First-principles data

HSEsol run on cubic BaF₂ (space group No. 225) finished: isotropic shear modulus = 27.3 GPa, polycrystalline Young's modulus E = 71.6 GPa, polycrystalline Poisson's ratio ν = 0.314, C11 = 99.5 GPa, C12 = 46.5 GPa, C13 = 46.5 GPa; vs observed: shear modulus = 25.5 GPa (fluorite, 298 K, Hill average, pulse superposition), Young's modulus = 65 GPa (cubic, 293 K, polycrystal average from single-crystal data), Poisson's ratio = 0.309 (298 K, Hill average of single-crystal elastic constants), C11 = 93.96 GPa (cubic, single crystal, 195 K), C12 = 41.57 GPa (single crystal, 298 K)
RPBE run on triclinic RuP₄ finished: formation enthalpy = -0.42 eV/atom